Simulation summary

HSE06 with spin–orbit coupling run on Ga4SnO8 [C2/m, no. 12], holes in the valence band finished: Seebeck coefficient (1e+18 cm⁻³ doping, 600 K) = 777 uV/K, Seebeck coefficient (1e+19 cm⁻³ doping, 600 K) = 579 uV/K, Seebeck coefficient (1e+20 cm⁻³ doping, 600 K) = 380 uV/K, Seebeck coefficient (1e+21 cm⁻³ doping, 600 K) = 182 uV/K
r²SCAN with spin–orbit coupling run on BiGa2OF7 [Imm2, no. 44], holes in the valence band finished: Seebeck coefficient (1e+18 cm⁻³ doping, 600 K) = 795 uV/K, Seebeck coefficient (1e+19 cm⁻³ doping, 600 K) = 597 uV/K, Seebeck coefficient (1e+20 cm⁻³ doping, 600 K) = 398 uV/K, Seebeck coefficient (1e+21 cm⁻³ doping, 600 K) = 196 uV/K
r²SCAN with spin–orbit coupling run on Ba3Te2O9 [P63/mmc], holes finished: Seebeck coefficient (1e+18 cm⁻³ doping, 600 K) = 756 uV/K, Seebeck coefficient (1e+19 cm⁻³ doping, 600 K) = 558 uV/K, Seebeck coefficient (1e+20 cm⁻³ doping, 600 K) = 361 uV/K, Seebeck coefficient (1e+21 cm⁻³ doping, 600 K) = 172 uV/K
HSE06 with spin–orbit coupling run on Ag8SF6 [R-3, no. 148], holes in the valence band finished: Seebeck coefficient (1e+18 cm⁻³ doping, 600 K) = 751 uV/K, Seebeck coefficient (1e+19 cm⁻³ doping, 600 K) = 553 uV/K, Seebeck coefficient (1e+20 cm⁻³ doping, 600 K) = 356 uV/K, Seebeck coefficient (1e+21 cm⁻³ doping, 600 K) = 163 uV/K